DFT results

Crystal  Symmetry  Case  Functional  Calculated bandgap [eV]
orthorhombic ordered Cd0.25Hg0.75Te  Pmn21, orthorhombic  biaxial ε_∥ = -1.5%, (001) plane  HSE06 hybrid DFT  0.3
tetragonal MoPt2Cd  P4/mmm, tetragonal  cell parameters taken from CrPt2Cd  HSE06 hybrid DFT  0.0
monoclinic In2Al4PSb5  Cm, monoclinic  -  r2SCAN meta-GGA  0.7
cubic ordered ScAs0.5Sb0.5  Fd-3m, cubic  -  rMS-RPBEl  0.0